Calculated properties

Q: What does r2SCAN meta-GGA give for Sc2VMoC4 (01-18) in R-3m?
A: The vacuum work function is 3.5 eV.